Simulation summary

ScAlIn2O6 [R3] by DFT-PBEsol → elastic constant C33 249.9 GPa, elastic constant C44 75.07 GPa, highest zone-centre vibration of the computed cell 631.1 cm⁻¹, energy of mixing from ScIn3O6 and ScAl3O6 in the R3 structure 30.04 meV/atom, Poisson's ratio (Hill average) 0.316, longitudinal speed of sound in a polycrystal 7.026 km/s
CdTe, (110) surface plane, slab thickness = 4.6 Å by PBEsol+D3 → surface energy 0.4 J/m2